DFT-r2SCAN predicts that IrTi₃Zr₂ [R3̄m, no. 166] has a near-Fermi-level density of states (DOS, window half-width ≈ 0.4 eV) of 1.104 states/eV per atom.